First-principles data

HfC/AlSb (001) interface by r2SCAN meta-GGA => interface energy 1.52 J/m²